DFT results

DFT-r2SCAN run on TiCo₂Hg (Fm3̄m) (remark: doubtful: the run may have ended in a false, metastable or unconverged electronic or spin state) finished: electronic DOS in a window of about ±0.2 eV centered on the Fermi energy = 0.340 states/eV per atom, mean Fermi velocity ⟨v_F⟩ = 2.857 10⁵ m/s, Voigt–Reuss–Hill shear modulus = 60.74 GPa, VRH-averaged elastic modulus E = 164.7 GPa, single-crystal elastic constant C11 = 240.8 GPa, single-crystal elastic constant C12 = 165.4 GPa
DFT-PBE run on Pb₂HfNbO₆ (P4/mmm), under 5 GPa finished: electronic DOS in a window of about ±0.2 eV centered on the Fermi energy = 0.373 states/eV per atom